First-principles data

| Formula | Symmetry | Theory | Energy of formation [eV/atom] |
|---|---|---|---|
| Fe1 Mn1 W1 Zn1 | F-43m, No. 216 | WC | 0.05 |